Calculated properties

SnGeTe2 (Fdd2), neutral Ge vacancy, 32-atom cell, from the pure elements by DFT-PBEsol -> ΔEf 0.38 eV
β-MoB₂, Ti on the Mo site, 1/8 substitution by HISS -> density of states N(E) averaged over approximately EF ± 0.4 eV 0.217 states/eV per atom